First-principles data

Task: estimate the r2SCAN meta-GGA result for hydrogen interstitial at a coherent twin boundary (CTB) lying on (111) in BP [F$\bar{4}$3m] (a rotation twin, charge +1) (remark: not checked against measurements).
Answer: segregation energy (on the lowest site in the fault, negative if bound, from the side of the polar fault on which the guest's energy is lower) -0.073 eV

Task: estimate the r2SCAN meta-GGA result for Ge substituting for Ru at the (110) antiphase boundary in RuAl [Pm$\bar{3}$m] (with a shift of 1/2[1-11], after sliding sideways from the ideal structure) (remark: not checked against measurements; the reference site may not be converged).
Answer: segregation energy (on the site nearest the fault plane, negative if bound) 0.004 eV

Task: estimate the HSE06 on r2SCAN geometries (VASP) result for interstitial gold at an intrinsic stacking fault on the (111) plane of Si [Fd$\bar{3}$m] (charge +1) (remark: not checked against measurements).
Answer: segregation energy (on the lowest site in the fault, negative if bound) -0.256 eV

Q: What does PBEsol on r2SCAN geometries give for Tl on Ga's site at the intrinsic stacking fault on (111) in GaSb [F-43m] (charge 0) (remark: not checked against measurements)?
A: The segregation energy (on the site nearest the fault plane, negative if bound) is -0.026 eV.

Q: What does PBEsol on r2SCAN geometries give for Te on N's site at the prismatic stacking fault on (11-20) in GaN [P63mc] (with a shift of 1/2[1-101], charge +1) (remark: not checked against measurements)?
A: The segregation energy (on the site nearest the fault plane, negative if bound) is -0.897 eV.

Task: estimate the PBEsol on rescaled r2SCAN geometries (VASP) result for Si on P's site at the intrinsic stacking fault on (111) in AlP [F-43m] (charge -1) (remark: not checked against measurements; uncertain by about 0.005 eV from the potential step across the fault).
Answer: segregation energy (on the site nearest the fault plane, negative if bound, from the side of the polar fault on which the guest's energy is lower) 0.012 eV and segregation energy (on the lowest site near the fault, negative if bound, from the side of the polar fault on which the guest's energy is lower) -0.010 eV

Q: What does HSE06 on r2SCAN geometries give for interstitial hydrogen at an intrinsic stacking fault on the (111) plane of ZnS [F$\bar{4}$3m] (charge +1) (remark: not checked against measurements; the reference site may not be converged)?
A: The segregation energy (on the lowest site in the fault, negative if bound, from the side of the polar fault on which the guest's energy is lower) is -0.079 eV.

Q: What does RPBE on r2SCAN geometries give for Se substituting for Mo at the unstable stacking fault for 1/2[1$\bar{1}$1] slip on (110) in Mo [Im$\bar{3}$m] (remark: not checked against measurements; the reference site may not be converged)?
A: The segregation energy (on the site nearest the fault plane, negative if bound) is -1.012 eV.

Task: estimate the PBEsol on r2SCAN geometries result for N substituting for Te at the (111) coherent twin boundary in CdTe [F$\bar{4}$3m] (a rotation twin, charge -1) (remark: not checked against measurements).
Answer: segregation energy (on the site nearest the fault plane, negative if bound, from the side of the polar fault on which the guest's energy is lower) 0.017 eV and segregation energy (on the lowest site near the fault, negative if bound, from the side of the polar fault on which the guest's energy is lower) 0.008 eV

Task: estimate the PBEsol on r2SCAN geometries result for Co substituting for Al at the (110) antiphase boundary in NiAl [Pm$\bar{3}$m] (with a shift of 1/2[1-11], after sliding sideways from the ideal structure) (remark: not checked against measurements).
Answer: segregation energy (on the site nearest the fault plane, negative if bound) -0.213 eV

Task: estimate the r2SCAN meta-GGA result for Mg substituting for Al at the unstable stacking fault for 1/6[11$\bar{2}$] slip on (111) in Al [Fm$\bar{3}$m] (remark: not checked against measurements).
Answer: segregation energy (on the site nearest the fault plane, negative if bound) -0.055 eV and change in the fault energy per 1% of sites (estimated for a dilute random solution) -2.6 mJ/m²

Task: estimate the PBEsol on r2SCAN geometries result for interstitial He at the coherent twin boundary on (112) in W [Im-3m] (remark: not checked against measurements; may not be converged with the cell's size).
Answer: segregation energy (on the lowest site in the fault, negative if bound) -1.123 eV

Q: What does BEEF-vdW on rescaled rev-vdW-DF2 geometries give for one B atom filling a single Co vacancy 0.9 Å beneath the Co/Si-terminated (100) facet of CoSi (B relaxes off the site) (remark: the same calculation in rev-vdW-DF2 missed its lab check on pure metals)?
A: The segregation energy (from the like site 4.3 Å deep, negative if this site is favored) is -0.98 eV.

Q: What does PBEsol on r2SCAN geometries give for S substituting for Nb at the (112) coherent twin boundary in Nb [Im$\bar{3}$m] (after sliding sideways from the ideal structure) (remark: not checked against measurements; a lower structure may be missing)?
A: The segregation energy (on the site nearest the fault plane, negative if bound) is -0.221 eV and the segregation energy (on the lowest site near the fault, negative if bound) is -0.329 eV.

Q: What does RPBE on r2SCAN geometries give for Cd solute atom at an Ru lattice site near the I1 SF on (0001) of Ru [P6$_3$/mmc] (remark: not checked against measurements; the reference site may not be converged)?
A: The segregation energy (on the site nearest the fault plane, negative if bound) is -0.509 eV.

Q: What does BEEF-vdW on rescaled rev-vdW-DF2 geometries give for Ti in place of one Ni atom in the top plane of the Ni-terminated δ-Ni2Si(100) surface (axes b < a < c) (remark: the same calculation in rev-vdW-DF2 missed its lab check on pure metals)?
A: The segregation energy (from the like site 4.4 Å deep, negative if this site is favored) is -0.04 eV.

Task: estimate the PBEsol on rescaled r2SCAN geometries (VASP) result for P on Si's site at the stacking fault (4,1) on (0001) in SiC [P63mc] (4H polytype, Zhdanov numbers counted towards the Si face, charge +1) (remark: not checked against measurements; uncertain by about 0.005 eV from the potential step across the fault).
Answer: segregation energy (on the site nearest the fault plane, negative if bound, from the bulk's cubic site, from the side of the polar fault on which the guest's energy is lower) 0.098 eV and segregation energy (on the lowest site near the fault, negative if bound, from the bulk's cubic site, from the side of the polar fault on which the guest's energy is lower) -0.003 eV

Q: What does PBEsol on r2SCAN geometries give for W substituting for Cu at an intrinsic stacking fault (ISF) on (111) in Cu [Fm$\bar{3}$m] (remark: not checked against measurements)?
A: The segregation energy (on the site nearest the fault plane, negative if bound) is 0.056 eV and the segregation energy (on the lowest site near the fault, negative if bound) is -0.017 eV.

Q: What does HSE06 on r2SCAN geometries give for Tl solute atom at an In lattice site near the I1 SF on (0001) of InN [P6$_3$mc] (charge 0) (remark: not checked against measurements)?
A: The segregation energy (on the site nearest the fault plane, negative if bound) is -0.016 eV and the segregation energy (on the lowest site near the fault, negative if bound) is -0.025 eV.

Q: What does r2SCAN meta-GGA give for Co solute atom at an Zn lattice site near the I2 SF on (0001) of ZnO [P6$_3$mc] (charge 0) (remark: not checked against measurements)?
A: The segregation energy (on the site nearest the fault plane, negative if bound) is -0.013 eV and the change in the fault energy per 1% of sites (estimated for a dilute random solution) is -0.5 mJ/m².

Task: estimate the r2SCAN meta-GGA result for Si solute atom at an Al lattice site near the I2 SF on (0001) of AlN [P6$_3$mc] (charge +1) (remark: not checked against measurements).
Answer: segregation energy (on the site nearest the fault plane, negative if bound, from the side of the polar fault on which the guest's energy is lower) 0.284 eV and segregation energy (on the lowest site near the fault, negative if bound, from the side of the polar fault on which the guest's energy is lower) 0.007 eV

Task: estimate the r2SCAN meta-GGA result for F substituting for Te at an intrinsic stacking fault (ISF) on (111) in ZnTe [F$\bar{4}$3m] (charge +1) (remark: not checked against measurements).
Answer: segregation energy (on the site nearest the fault plane, negative if bound, from the side of the polar fault on which the guest's energy is lower) -0.003 eV

Q: What does RPBE on r2SCAN geometries give for Pb substituting for Pt at the (111) coherent twin boundary in Pt [Fm$\bar{3}$m] (remark: not checked against measurements)?
A: The segregation energy (on the site nearest the fault plane, negative if bound) is -0.113 eV.

Q: What does rev-vdW-DF2 give for Sn in place of one Ir atom 0.6 Å below the Si-terminated IrSi(011) surface (axes b < a < c, Sn relaxes off the site) (remark: this method missed its lab check on pure metals; metastable, as the impurity lies lower away from the site; reference state: a whole plane shifted sideways, so it may depend on the slab's size; reference state: metastable, as a structure with a displaced host atom lies lower)?
A: The segregation energy (from the like site 3.5 Å deep, negative if this site is favored) is -1.90 eV.

Task: estimate the r2SCAN (VASP) result for the O interstitial at an extrinsic (111) SF in Ge [Fd$\bar{3}$m] (charge 0) (remark: not checked against measurements).
Answer: segregation energy (on the lowest site in or beside the fault, negative if bound) -0.078 eV

Q: What does RPBE on r2SCAN geometries give for Be substituting for Ir at the unstable stacking fault for 1/6[11$\bar{2}$] slip on (111) in Ir [Fm$\bar{3}$m] (remark: not checked against measurements)?
A: The segregation energy (on the site nearest the fault plane, negative if bound) is -0.090 eV and the segregation energy (on the lowest site near the fault, negative if bound) is -0.077 eV.

Q: What does r2SCAN (VASP) give for P on As's site at the antiphase boundary on (110) in GaAs [F-43m] (after sliding sideways from the ideal structure, charge 0) (remark: not checked against measurements; the reference site may not be converged)?
A: The segregation energy (on the site nearest the fault plane, negative if bound) is 0.028 eV and the segregation energy (on the lowest site near the fault, negative if bound) is -0.023 eV.

Task: estimate the RPBE on r2SCAN geometries result for Fe solute atom at an Ti lattice site near the I2 SF on (0001) of Ti [P6$_3$/mmc] (remark: not checked against measurements).
Answer: segregation energy (on the site nearest the fault plane, negative if bound) -0.158 eV

Task: estimate the PBEsol on rescaled r2SCAN geometries (VASP) result for Al substituting for In at an intrinsic stacking fault (ISF) on (111) in InSb [F$\bar{4}$3m] (charge 0) (remark: not checked against measurements).
Answer: segregation energy (on the site nearest the fault plane, negative if bound) 0.010 eV and segregation energy (on the lowest site near the fault, negative if bound) 0.001 eV

Task: estimate the r2SCAN (VASP) result for Sb substituting for P at an intrinsic stacking fault (ISF) on (111) in InP [F$\bar{4}$3m] (charge 0) (remark: not checked against measurements).
Answer: segregation energy (on the site nearest the fault plane, negative if bound) -0.005 eV

Q: What does BEEF-vdW on rescaled rev-vdW-DF2 geometries give for N_Al in CuAl$_2$(001) (θ phase, Al termination, depth 2.3 Å) (N relaxes off the site) (remark: the same calculation in rev-vdW-DF2 missed its lab check on pure metals; metastable, as a structure with a displaced host atom lies lower; reference state: metastable, as a structure with a displaced host atom lies lower)?
A: The segregation energy (from the like site 4.7 Å deep, negative if this site is favored) is 0.04 eV.

Q: What does r2SCAN meta-GGA give for Ag substituting for Rh at the unstable stacking fault for 1/6[11$\bar{2}$] slip on (111) in Rh [Fm$\bar{3}$m] (remark: not checked against measurements)?
A: The segregation energy (on the site nearest the fault plane, negative if bound) is -0.197 eV and the change in the fault energy per 1% of sites (estimated for a dilute random solution) is -7.4 mJ/m².